{"formula": "Eu2ZnGe2OS6", "sg": "P-421m", "xc": "AM05", "volume per atom [Å^3/atom]": 21.9}
{"formula": "Lu2O3", "sg": "Ia-3", "xc": "PBE0", "theoretical E_g (direct) [eV]": 6.03, "experiment": "band gap 5.8 eV (cubic)"}
{"formula": "Ag2MoI4O14", "sg": "C2/c, #15", "xc": "optB86b-vdW", "enthalpy of formation [eV atom⁻¹]": -0.70}
{"formula": "YNiC2", "sg": "Amm2", "xc": "optB86b-vdW", "volume per atom [Å^3/atom]": 12.0}